Simulation summary

At the PET-MAD-S 1.6 (machine-learned potential) level, Ga3SrSi in I4mm, #107 (remark: without LO-TO splitting) shows an ω_max(Γ) of 301 1/cm.